Calculations on tetragonal Pd5AuP in No. 123 with DFT-r2SCAN yield an average partial charge on palladium by Bader partitioning of 0.01 e, an average partial charge on gold by Bader partitioning of -0.23 e and an average partial charge on phosphorus by Bader partitioning of 0.16 e.